{"formula": "V2FeNi3", "sg": "P4/mmm", "xc": "GGA-PBEsol", "ρ_calc [g cm⁻³]": 8.260, "average nearest-neighbor distance [Å]": 2.480, "unit cell dimension a [Å]": 2.480, "unit cell dimension c [Å]": 10.91, "⟨d⟩ from the V site to its 12 NNs [Å]": 2.524}
{"formula": "scandium trifluoride (ScF3)", "sg": "P6_3/mmc", "case": "keeping the YF3 lattice", "xc": "r²SCAN", "direction-averaged hole mass mh (harmonic mean) [m_e]": 2.635}
{"formula": "Mo3S4Se2", "sg": "Cm", "xc": "GW (G0W0@HSE06)", "theoretical minimum direct energy gap [eV]": 1.877}
{"formula": "Ti2Se3", "sg": "R-3m", "xc": "r²SCAN", "remark": "doubtful: it includes the strain energy of another functional's geometry", "E_f [eV/atom]": -1.22}
{"formula": "Mo3V2", "sg": "P4/mmm", "xc": "SevenNet-l3i5 (machine-learned potential)", "E_f [eV/atom]": -0.11}
{"formula": "InAlTe2", "sg": "Cm", "case": "uniaxial [100] strain of +3%", "xc": "HSE", "longest In bond length in the first coordination shell [Å]": 4.232, "avg. transverse strain εT [%]": -0.948}
{"formula": "Sr2CdPBi", "sg": "Cmc2_1", "xc": "GGA-PBEsol", "ρ_calc [g cm⁻³]": 5.908, "average nearest-neighbor distance [Å]": 2.925, "unit cell dimension a [Å]": 4.545, "lattice parameter b [Å]": 18.05, "unit cell dimension c [Å]": 7.231, "average Sr-site bond length (first coordination sphere) [Å]": 3.399}
{"formula": "Ce2HfN2S2", "sg": "I4/mmm", "xc": "r²SCAN", "remark": "doubtful: it includes the strain energy of another functional's geometry", "E_f [eV/atom]": -2.10}
{"formula": "CaPbC2O6", "sg": "R-3", "xc": "GGA-PBEsol", "lowest photon energy hν with α ≥ 10 μm⁻¹ [eV]": 4.223, "reflectance at 589 nm [%]": 10.76, "589 nm refractive index": 1.977, "imaginary part of the refractive index at 589 nm": 0.000, "193 nm refractive index": 2.249, "imaginary part of the refractive index at 193 nm": 0.892}
{"formula": "SrMgPF", "sg": "P4/nmm", "xc": "HSE", "theoretical minimum direct energy gap [eV]": 2.490}
{"formula": "TiNiCuAl", "sg": "P-3m1", "xc": "r²SCAN", "electronic density of states near the Fermi level (within about 0.2 eV) [states/eV per atom]": 0.477}
{"formula": "Li2Pb2Se3", "sg": "C2/m", "xc": "HSE", "theoretical energy gap [eV]": 0.95}